Computed values

Compound	Space group	System	Method	Result
Pt-Ni-Ru compound Pt12Ni2Ru	I4/m	-	BEEF-vdW	density of states within about 0.4 eV of the Fermi level 1.461 states/eV per atom; spin polarisation near the Fermi level -11.88 %; largest spin moment on one atom 0.679 μB
Co-Pt-Al compound Co2PtAl4	C2/m	R-3m chemical order, 100% hetero-pairs	GGA-PBEsol	density of states within about 0.4 eV of the Fermi level 0.411 states/eV per atom